Computed values

r2SCAN predicts that CrMn₂Ni (P4/mmm) (remark: doubtful: the average over energy may be far from the value at the Fermi level itself, and can even change the other way) has a spin polarization ratio near the Fermi energy of -7.23 %.
r²SCAN+rVV10 gives Zr3Ti2Sb3 (P63/mcm) a density of electronic states g(E) within roughly 0.4 eV on either side of the Fermi level of 0.834 states/eV per atom.
r2SCAN gives a (110)-oriented CaMgY₂ surface (P4/mmm) (10.6 Å film) a density of electronic states g(E) within roughly 0.2 eV on either side of the Fermi level of 1.229 states/eV per atom.
HSEsol gives a (100)-oriented PtNi₈ surface (I4/mmm) (15.0 Å film) (remark: doubtful: the cells may be in different spin or electronic states, so their differences needn't come from the stated change) a net magnetization of 0.8 μ_B/atom.
PBEsol gives Cd_{Zn} in Sr₂ZnNSb (P2₁/m) (1 in 8) a substitution energy E_sub of 0.7 eV.
LDA gives a (111)-oriented Y₆Al₂O surface (Fm3̄m) (21.8 Å film) a work function φ of 3.8 eV.
vdW-DF-cx predicts that an ultrathin sheet of Te₂As₂S (R3̄m) (2 layers) has an electron affinity of 4.2 eV.
PBEsol gives SrCaO6 (C2) a SrO₃–CaO₃ mixing energy (Aea2 endmembers as reference) of -0.262 meV atom⁻¹.